DFT results

Crystal, Space group, System, Theory, Remark, Result
CoPdSi2, P21, "(001) surface, 4.6 Å film", PBEsol, -, surface energy per unit area 1.21 J/m2
cobalt nickel silicide (Co2NiSi6), P-3m1, "(10-10)-oriented surface, film 13.1 angstroms in thickness", PBEsol, -, E_vac − EF 4.94 eV
Al3AsPSb, Cm, -, PET-OMAD-S+D3(BJ) (machine-learned potential), -, ΔEf -0.28 eV per atom
Ni-Al compound Ni3Al4, C2/m, "(001)-oriented surface, film 13.6 angstroms in thickness", PBEsol, -, E_vac − EF 4.46 eV
Al2AsGa3Sb4(010) surface, Cm, film 4.3 angstroms in thickness, rev-vdW-DF2, -, ionization energy 4.98 eV
Ba2SnPbTi4O12, Amm2, -, PBE, -, ρ 5.661 g/cm^3; average nearest-neighbour interatomic distance 2.010 Å; unit-cell parameter a 7.725 Å; cell length b 7.708 Å; lattice parameter c 9.695 Å; Pb–neighbour distance averaged over the 4 closest atoms 2.514 Å
YCuOTe, P3m1, "(11-20) surface, 8.0 Å film", MACE-MPA-0 (machine-learned potential), -, surface energy per unit area -0.02 J/m2
beta-gallium oxide, -, "N_O (site 1 of 3), 1 of 18 replaced", SevenNet-0 (machine-learned potential), -, substitutional energy 4.71 eV
antimony telluride, Pnma, "two-dimensional crystal, layer count 3", HSE06@PBE, -, ionization energy 4.59 eV
lanthanum yttrium aluminum oxide (LaYAl2O6), R32, "neutral v_O (6-fold site), pure-element reservoirs, 40-atom supercell", LDA, doubtful: it includes the strain energy of another functional's geometry, formation energy 6.89 eV
wurtzite Si0.5Ge0.5(10-10) surface, P63mc, 13.6-Å-thick slab passivated with hydrogen, HSE06@PBE, "doubtful: the k-mesh, or the interpolation on it, may be too coarse", electron affinity χ 3.31 eV
half-Heusler GePtTi(110) surface, -, film 12.5 angstroms in thickness, PBE, -, computed smallest direct gap 0.177 eV
alpha-copper indium diselenide(110) surface, -, film 8.3 angstroms in thickness, LDA, doubtful: it includes the strain energy of another functional's geometry, surface energy per unit area 0.58 J/m2
Bi3SbTe6, Cm, "two-dimensional crystal, layer count 2", HSE06@PBE, -, computed smallest direct gap 0.803 eV
Si, -, sheet, HSEsol, -, E_vac − EF 4.69 eV
Al-Cu compound Al2Cu, P-3m1, "(10-10)-oriented surface, film 14.7 angstroms in thickness", PBEsol+D3, doubtful: it includes the strain energy of another functional's geometry, surface energy per unit area 1.61 J/m2
BiBr9Cs3Sb, P3m1, -, PBEsol, -, "orientationally averaged electronic relative permittivity εr,∞ 4.374; directionally averaged long-wavelength refractive index 2.091; Δn (ne − no) -0.005"
Pb2Mg4I11Br, Pm, -, PBEsol+D3(BJ), doubtful, me* 0.59 m₀
titanium niobium oxide (TiNbO4), I-4m2, "(100)-oriented surface, film 5.9 angstroms in thickness", PBEsol, doubtful: it includes the strain energy of another functional's geometry, surface energy per unit area 0.77 J/m2
zinc-blende gallium nitride(110) surface, -, film 8.0 angstroms in thickness, PBE, -, average nearest-neighbour interatomic distance 1.922 Å; film thickness (nucleus to nucleus) 6.502 Å; separation of the closest pair of atoms 1.861 Å
rock-salt lithium chloride(110) surface, Fm-3m, film 16.1 angstroms in thickness, WC, doubtful: it includes the strain energy of another functional's geometry, surface energy per unit area 0.36 J/m2
cobalt titanium fluoride (CoTiF6), Fm-3m, "neutral v_Co, pure-element reservoirs, 32-atom supercell", PBEsol, not the ground state, formation energy 2.81 eV
InScN2, Pmmn, -, LDA, -, ΔEf -1.14 eV per atom
A15 trivanadium silicide, -, "As_Si, As doping level: 25%", revPBE, doubtful, electronic DOS in a window of about ±0.4 eV centered on the Fermi energy 1.072 states/eV per atom